crystal; system; method; remark; Ta-N bond length (min) [angstrom]; largest bond length d(Ta–N) [angstrom]; r(Ta_surf–C_ads) [angstrom]
structurally distorted (100)-oriented cubic TaN with a bare surface; "surface Ta atom (bonded to 5 N, and to C of the adsorbate; 0.6 Å below the adsorbate-free surface's top heavy atom; one of 2 alike) beside intact adsorbed benzene, coverage 0.65 per nm²"; r²SCAN+rVV10; "the thin slab distorts; the surface is metastable, as it has a lower form"; 2.18; 2.32; 2.29